Simulation summary

Crystal  System  Functional  Remark  Shortest C-Ir distance from the solute [Å]  Shortest C-N distance from the solute [Å]  Bader partial charge of the C impurity atom [e]  Voronoi volume of the C solute [Å^3]
C at the coincidence interface of Ir(111) with N-terminated TiN(111)  most stable site, one solute atom per 1.02 nm², matched at 16:13 surface cells, rotated by 13.9°, TiN strained by 0.8% and 0.8%  r²SCAN  an idealized interface, with no sites tried inside the TiN  1.89  2.59  -0.34  13.7